DFT results

gas-phase dissociation SiH2(SMe2)⁺ → SiH(SMe2) + H⁺; ωB97M-V//ωB97X-D3(BJ) (remark: not checked against measurements); D(0 K) 9.72 eV
fragmentation of gaseous GeS⁺ to Ge⁺ and neutral S; ωB97M-V//ωB97X-D3(BJ) (remark: not checked against measurements); D(0 K) 3.40 eV
breakup of the free negative ion GaClBr₂⁻ into GaClBr and Br⁻ fragments; ωB97M-V//ωB97X-D3(BJ) (remark: not checked against measurements); D(0 K) 2.20 eV
the gas-phase dissociation Sc(SiMe3)Cl2⁻ → Sc(SiMe3)Cl⁻ + Cl; ωB97M-V//ωB97X-D3(BJ) (remark: not checked against measurements; a ground state's spin is unsure; spin-contaminated); D(0 K) 5.81 eV
loss of Cl⁺ from gas-phase HfCl₃Br⁺ leaving neutral HfCl₂Br; ωB97M-V//ωB97X-D3(BJ) (remark: not checked against measurements); D(0 K) 7.33 eV
gas-phase elimination of atomic iodine from SnFI₂⁺ yielding SnFI⁺; ωB97M-V//ωB97X-D3(BJ) (remark: not checked against measurements); D(0 K) 1.64 eV
loss of I⁺ from gas-phase WO₂I⁺ leaving neutral WO₂; ωB97M-V//ωB97X-D3(BJ) (remark: not checked against measurements; includes a large, rough spin-orbit shift; spin-contaminated); D(0 K) 4.43 eV
gas-phase dissociation Si(NH2)(OMe)⁻ → Si(NH2)⁻ + OCH3; ωB97M-V//ωB97X-D3(BJ) (remark: not checked against measurements; a ground state's spin is unsure; more diffuse functions might bind the anion more; the ion is at best metastable); D(0 K) 4.09 eV
RhF₂(OH)⁺ → OH⁺ + RhF₂ (gas phase); ωB97M-V//ωB97X-D3(BJ) (remark: not checked against measurements; a ground state's spin is unsure); D(0 K) 4.13 eV
gas-phase reaction MoOCl(NH₂)⁻ → MoOCl + NH₂⁻; ωB97M-V//ωB97X-D3(BJ) (remark: not checked against measurements); D(0 K) 4.63 eV
gas-phase dissociation Nb(SH)5⁺ (rearranged) → Nb(SH)4 + SH⁺; ωB97M-V//ωB97X-D3(BJ) (remark: not checked against measurements); D(0 K) 4.07 eV
dissociation of Ga(SiH₃)₃⁺ into Ga(SiH₃)₂⁺ and SiH₃ in the gas phase; ωB97M-V//ωB97X-D3(BJ) (remark: not checked against measurements); D(0 K) 0.80 eV
gas-phase elimination of atomic fluorine from RuOF⁺ yielding RuO⁺; ωB97M-V//ωB97X-D3(BJ) (remark: not checked against measurements; a ground state's spin is unsure); D(0 K) 4.01 eV
gas-phase dissociation MgH(OMe)⁻ → MgH + OCH3⁻; ωB97M-V//ωB97X-D3(BJ) (remark: not checked against measurements); D(0 K) 2.76 eV
the gas-phase dissociation HfCpH⁻ → HfH⁻ + Cp; ωB97M-V//ωB97X-D3(BJ) (remark: not checked against measurements); D(0 K) 4.63 eV
gas-phase dissociation InMe(hfac)⁻ → InMe⁻ + hfac, hfac: hexafluoroacetylacetonato; ωB97M-V//ωB97X-D3(BJ) (remark: not checked against measurements); D(0 K) 4.94 eV
the gas-phase dissociation BCl(NH3)⁺ → BCl + NH3⁺; ωB97M-V//ωB97X-D3(BJ) (remark: not checked against measurements); D(0 K) 3.69 eV
gas-phase elimination of atomic fluorine from InF₂Cl⁺ yielding InFCl⁺; ωB97M-V//ωB97X-D3(BJ) (remark: not checked against measurements); D(0 K) 1.19 eV
loss of Cl⁺ from gas-phase MoCl₂Br₂⁺ leaving neutral MoClBr₂; ωB97M-V//ωB97X-D3(BJ) (remark: not checked against measurements); D(0 K) 7.53 eV
gas-phase elimination of atomic iodine from ZnClI⁺ yielding ZnCl⁺; ωB97M-V//ωB97X-D3(BJ) (remark: not checked against measurements); D(0 K) 2.16 eV
gas-phase dissociation TiCpCl3⁺ → TiCl3⁺ + Cp; ωB97M-V//ωB97X-D3(BJ) (remark: not checked against measurements); D(0 K) 2.80 eV
reaction ScBr⁻(g) → Sc(g) + Br⁻(g); ωB97M-V//ωB97X-D3(BJ) (remark: not checked against measurements); D(0 K) 1.71 eV
reaction SiHBrI₂⁺(g, rearranged) → SiHBrI(g) + I⁺(g); ωB97M-V//ωB97X-D3(BJ) (remark: not checked against measurements); D(0 K) 3.98 eV
gas-phase dissociation SrMe2⁺ → SrMe + CH3⁺; ωB97M-V//ωB97X-D3(BJ) (remark: not checked against measurements); D(0 K) 5.16 eV
gas-phase dissociation Si(OMe)2(OtBu)⁺ → Si(OMe)2 + OtBu⁺ (rearranged); ωB97M-V//ωB97X-D3(BJ) (remark: not checked against measurements); D(0 K) 2.85 eV
the gas-phase dissociation Ge(CH2Ph)Cl3⁻ → Ge(CH2Ph)Cl2 + Cl⁻; ωB97M-V//ωB97X-D3(BJ) (remark: not checked against measurements); D(0 K) 1.80 eV
breakup of the free negative ion Ta(SiH₃)F₄⁻ into Ta(SiH₃)F₃ and F⁻ fragments; ωB97M-V//ωB97X-D3(BJ) (remark: not checked against measurements); D(0 K) 4.17 eV
gas-phase dissociation InMe2(NH2)⁻ → InMe2 + NH2⁻; ωB97M-V//ωB97X-D3(BJ) (remark: not checked against measurements); D(0 K) 2.80 eV
removal of one neutral SH fragment from the free LaCl₂(SH)⁻ ion to leave LaCl₂⁻; ωB97M-V//ωB97X-D3(BJ) (remark: not checked against measurements); D(0 K) 4.07 eV
gas-phase dissociation AlH(NEtMe)⁺ → Al(NEtMe) + H⁺; ωB97M-V//ωB97X-D3(BJ) (remark: not checked against measurements); D(0 K) 8.99 eV
gas-phase dissociation PH(tBu)⁺ (rearranged) → P(tBu)⁺ (rearranged) + H; ωB97M-V//ωB97X-D3(BJ) (remark: not checked against measurements); D(0 K) 3.58 eV
gas-phase dissociation ScCl2(NHMe)⁻ → ScCl(NHMe) + Cl⁻; ωB97M-V//ωB97X-D3(BJ) (remark: not checked against measurements); D(0 K) 2.90 eV